DFT results

Crystal & Space group & Theory & Result \\
\hline
YbPaO3 & Pnma & DFT (r2SCAN) & G 51 GPa; Young's modulus 135 GPa \\
orthorhombic Sr₃Sc₂O₆(010) surface & Cmce, #64 & DFT (r2SCAN) & surface formation energy 0.9 J m⁻² \\